Calculated properties

AuZn2Al6 in P-62m, on the lattice of NiZn2Al6
functional: DFT-HSE06
density of states within about 0.2 eV of the Fermi energy: 0.225 states/eV per atom